DFT results

crystal & space group & system & theory & remark & result \\
\hline
cementite-type PPd3 & - & Te dopant on a P site, 1 out of 8 & r²SCAN & - & N(E) within ~0.4 eV of E_F 0.360 states/eV per atom \\
A15 Nb3Ge & Pm-3n & neutral Ge vacancy, 32-atom cell & GGA-PBE & - & N(E) within ~0.4 eV of E_F 1.121 states/eV per atom \\
Si4Ti3Zr & Pm, no. 6 & vanadium dopant on a Ti site (site 3 of 3), 8.33% V substitution & GGA-PBEsol & - & N(E) within ~0.4 eV of E_F 0.433 states/eV per atom \\
HfN5NbTi3 & Imm2, no. 44 & - & revTPSS & - & N(E) within ~0.4 eV of E_F 0.427 states/eV per atom \\
Al2Au3GaTe6 & Cm, no. 8 & - & GGA-PBEsol & - & N(E) within ~0.4 eV of E_F 0.265 states/eV per atom; enthalpy of mixing ΔH_mix from the R3m end members AuGaTe2 and AuAlTe2 -2.092 meV atom⁻¹ \\
CNTiV & R3m, no. 160 & Sn dopant on a Ti site, 14.3% Sn substitution & r²SCAN & - & N(E) within ~0.4 eV of E_F 0.430 states/eV per atom \\
Heusler Ag2LiSn & Fm-3m, no. 225 & neutral Sn antisite on the Ag site, cell size N_atoms = 32 & GGA-PBEsol & - & N(E) within ~0.4 eV of E_F 0.231 states/eV per atom \\
CNTa2W2 & P2/m, no. 10 & - & GGA-PBEsol & - & N(E) within ~0.4 eV of E_F 0.447 states/eV per atom \\
hexagonal B2Ti & - & - & LDA & - & N(E) within ~0.4 eV of E_F 0.129 states/eV per atom \\
GeMoSi & Pmn2_1, no. 31 & - & PW91 & - & N(E) within ~0.4 eV of E_F 0.119 states/eV per atom \\
WMoN & I41md & B substituting for N, 10% B & GGA-PBEsol & - & N(E) within ~0.4 eV of E_F 0.557 states/eV per atom \\
Al2Rh & P4/mmm, no. 123 & neutral interstitial Rh, cell size N_atoms = 24 & MS2 & - & N(E) within ~0.4 eV of E_F 0.337 states/eV per atom \\
GeHf2 & I4/mcm, no. 140 & neutral Hf monovacancy, cell size N_atoms = 24 & GGA-PBEsol & - & N(E) within ~0.4 eV of E_F 0.678 states/eV per atom \\
L12-ordered NiPt3 & - & neutral Ni monovacancy, cell size N_atoms = 32 & r²SCAN & - & N(E) within ~0.4 eV of E_F 1.129 states/eV per atom; spin polarisation near the Fermi level -6.13 %; largest on-site spin moment 1.152 Bohr magnetons \\
Nb2STe3 & - & two-dimensional structure & GGA-PBEsol & - & N(E) within ~0.4 eV of E_F 0.783 states/eV per atom \\
C15 NbCr2 & Fd-3m & neutral Nb vacancy, 24-atom cell & GGA-PBE & doubtful & N(E) within ~0.4 eV of E_F 0.945 states/eV per atom \\